r2SCAN gives Ga4CaBaO8 (Imm2, orthorhombic) (at 15 GPa) a total (electronic + ionic) dielectric constant of 9. LDA gives NiIrBa2O6 (Fm-3m, cubic) a magnetic moment per atom of 0.0 μB/atom. AM05 gives Pt2W3Mo3 (R32, rhombohedral) (remark: doubtful) an electronic density of states near the Fermi level (within about 0.2 eV) of 0.957 states/eV per atom. PBEsol predicts that CdZn2BeS4 (P-42m, tetragonal) has a lowest optical phonon frequency at Γ (imaginary shown as negative) of 72.90 cm⁻¹, a direction-averaged optical dielectric constant of 6.002, a long-wavelength index of refraction (isotropic average) of 2.450 and a refractive index difference ne − no of -0.021. PBEsol predicts that Hg4ZnS4Te (I-4, tetragonal) has a bulk modulus B0 of 58 GPa. SevenNet-l3i5 (machine-learned potential) gives Rb2TeO2F4 (I4/m, tetragonal) (-1.6% uniaxial strain along [001]) a strain energy Es of 0.298 meV/atom and a σ (uniaxial, tension positive) of -0.283 GPa. MACE-MPA-0 (machine-learned potential) predicts that zirconium(III) nitride (ZrN) (P-62m, hexagonal) has a formation enthalpy of -1.4 eV/atom. Experimentally, ZrN (Fm-3m) has a formation enthalpy of -87 kcal/mol (298 K). PBEsol gives SnKH (Ama2, orthorhombic) a volume per atom of 27 Å³ per atom. PET-OMAD-S (machine-learned potential) predicts that ScTiRh (P-62m) has a formation enthalpy of -0.6 eV/atom. r2SCAN predicts that Pb3S2Se (C2/c, monoclinic) (-1.6% biaxial strain in the (001) plane) has a longest center-to-vertex distance in the S coordination polyhedron of 3.024 Å and an out-of-plane strain normal to (001) of 1.637 %. PBEsol gives In2Hg2Cu2TeS5 (P1, triclinic) a formation enthalpy of -0.4 eV/atom. LDA gives CuMnSr4O6 (C2/m, monoclinic) a largest atomic spin magnetic moment of 3.069 Bohr magnetons.